First-principles data

## NiCo<sub>2</sub>Fe in P4mm, no. 99
BEEF-vdW results
magnetic moment per atom: 1.60 μB per atom

## Mg<sub>2</sub>SeS in Fmm2, no. 42
LDA results
alloy formation enthalpy from the I-43m parent compounds MgSe and MgS: 1.869 meV atom⁻¹

## MnTa<sub>4</sub> in I4/m, no. 87
HSE06 results
calculated VBM–CBM gap: 0.00 eV

## dizirconium silicide in I4/mcm, no. 140, Sb-on-Zr substitution (SbZr), substituted fraction x = 1/16
PET-OMat-S (machine-learned potential) results
substitutional energy: 1.30 eV

## Sc<sub>4</sub>Y in I4/m, no. 87
PET-OMAD-S (machine-learned potential) results
bulk elastic modulus: 46 GPa

## BiKSTe in R3m, no. 160, neutral Te monovacancy (VTe), relative to the pure elements, supercell of 28 atoms
LDA results
remark: doubtful: it includes the strain energy of another functional's geometry
E<sub>f</sub>: 1.91 eV

## GaAl5P3Sb3 in Pm, In substituting for Al (site 4 of 5), 1 in 20
r²SCAN results
lattice constant a: 5.816 Å
b-axis lattice constant: 4.121 Å
cell parameter along the c axis: 12.38 Å
average of the 4 shortest interatomic distances from the doping site: 2.673 Å
atomic volume change ΔΩ/Ω<sub>0</sub>: 0.829 %

## Ir<sub>5</sub>Ta(010) surface in Cmmm, no. 65, 11.6 Å thick film
WC results
calculated VBM–CBM gap: 0.00 eV

## FeMnSc<sub>2</sub>CGe<sub>2</sub> in Cm, no. 8
PBEsol results
E<sub>form</sub>: -0.63 eV per atom

## NiCo<sub>3</sub>Ir(11-20) surface in R3m, no. 160, 3.8 Å thick film
MACE-MPA-0 (machine-learned potential) results
surface energy γ: 2.43 J m-2

## MnP-type zirconium monotelluride
PBEsol results
bulk elastic modulus: 99 GPa

## Mo<sub>15</sub>Sr in R-3m, no. 166, pair in the close arrangement
r²SCAN results
remark: doubtful
E<sub>int</sub> of the pair (< 0 for attraction): -0.716 eV

## Cr<sub>2</sub>WTiN<sub>2</sub>(110) surface in P4mm, no. 99, 8.3 Å thick film
OFR2 results
calculated VBM–CBM gap: 0.00 eV

## AlInAsSb in P-4m2, no. 115, neutral Sb antisite on the Al site (SbAl), supercell of 32 atoms
HSE06 results
calculated ε(lowest unoccupied) − ε(highest occupied): 0.000 eV
highest spin moment of any atom: 0.000 μ_B

## YLa<sub>5</sub>C<sub>3</sub>Se<sub>3</sub> in Cm, no. 8
vdW-DF3-opt1 results
V/N: 23.4 Å^3/atom

## CuNiCaSi<sub>2</sub> in I-4m2, no. 119, neutral N interstitial defect (N<sub>i</sub>), supercell of 25 atoms
HSE06 results
DOS within ~0.4 eV of E<sub>F</sub>: 0.302 states/eV per atom

## WCoCaBaO<sub>6</sub> in F-43m, no. 216
r²SCAN results
density: 6.828 g/cm^3
average nearest-neighbor distance: 2.116 Å
lattice constant a: 7.948 Å
average bond length from Ba to its 12 closest atoms: 2.811 Å
average bond length from Ca to its 12 closest atoms: 2.811 Å

## IrBaAs<sub>2</sub>(001) surface in Cmcm, no. 63, 9.0 Å thick film
HSE06 results
calculated VBM–CBM gap: 0.00 eV

## CrTi3C2N2 in P4mm, P substituting for C (next to 1 Cr and 5 Ti), 1 in 8
r²SCAN results
remark: doubtful: it includes the strain energy of another functional's geometry
substitutional energy: 1.95 eV

## Al<sub>5</sub>GaP<sub>4</sub>As<sub>2</sub> in P3m1, no. 156
PBEsol results
elastic constant C<sub>13</sub>: 42.71 GPa
elastic constant C<sub>33</sub>: 158.3 GPa
elastic constant C<sub>44</sub>: 39.08 GPa
polycrystalline Poisson's ratio ν (Hill average): 0.269
empirical Vickers hardness estimate: 6.719 GPa

## LiRbBr<sub>2</sub> in Immm, no. 71
r²SCAN results
remark: doubtful
hole effective mass (harmonic mean over directions): 1.216 m₀

## Co<sub>2</sub>Mo<sub>2</sub>W(110) surface in I4mm, no. 107, 8.8 Å thick film
EAM (force field) results
surface energy γ: 2.15 J m-2

## AgMgBa in Pnma, no. 62
MACE-MPA-0 (machine-learned potential) results
lowest q = 0 optical phonon frequency ν<sub>opt</sub> (minus sign if imaginary): 37.11 cm^-1

## ZrS<sub>2</sub>Br<sub>2</sub>, Sb-on-S substitution (SbS) (site 1 of 2) in a sheet, 25% Sb doping
WC results
total spin moment per cell: 1 μ_B
highest spin moment of any atom: 0.457 μ_B